When cubic KRbCu$_{2}$F$_{6}$ (Fm$\bar{3}$m) is calculated with DFT-PBE, the B$_{0}$ is 71 GPa. We ran DFT-PBE on Sb (Pm-3m) and found that its B$_{0}$ is 55 GPa. Experiment gives Sb (R-3m) a bulk modulus of 38.3 GPa (298 K, isothermal). When tetragonal LaAgGa$_{3}$ (I$\bar{4}$m2) is calculated with PET-MAD-S 1.6 (machine-learned potential), the B$_{0}$ is 76 GPa. When cubic Ge$_{5}$C$_{3}$ (P$\bar{4}$3m) is calculated with PET-OMat-S (machine-learned potential), the B$_{0}$ is 125 GPa.